| crystal | symmetry | functional | result |
|---|---|---|---|
| BaIr2Ga3 | Cmcm | r2SCAN | Ba 5d partial density of states at the Fermi level per eV per Ba atom 0.42; Ir 5d partial density of states at the Fermi level per eV per Ir atom 0.45; Ga 4s partial density of states at the Fermi level per eV per Ga atom 0.028; Ga 4p partial density of states at the Fermi level per eV per Ga atom 0.25 |
| YNiSb | P63/mmc | r2SCAN | Y 4d partial density of states at the Fermi level per eV per Y atom 0.75; Ni 3d partial density of states at the Fermi level per eV per Ni atom 0.20; Sb 5s partial density of states at the Fermi level per eV per Sb atom 0.002; Sb 5p partial density of states at the Fermi level per eV per Sb atom 0.11 |